formula, symmetry, theory, remark, mean electron mass [m_e]
CdMgSSe, No. 7, GGA-PBEsol, -, 0.16
Mg4PbSe5, No. 44, DFT-LDA, -, 0.70
GaN4Sc2Y, No. 65, optB86b-vdW, -, 0.24
ScZn2SbSO5, P1, DFT-LDA, -, 0.29
FH2Na3, No. 71, LDA (VWN), -, 0.51
BrClH2K4, No. 10, GGA-PBEsol, -, 0.47
Cu2LaO4Y, No. 164, r²SCAN, -, 0.86
Cd3S2Te4Zn3, No. 8, r²SCAN, -, 0.13
Sr5MgSe5S, Cm, r²SCAN, doubtful, 0.41
Cu3GaIn2O6, No. 12, SG4, -, 0.48
ClLiORb2, No. 123, MS0, -, 0.44
ordered CdI1.5Cl1.5, No. 5, HSE, -, 1.06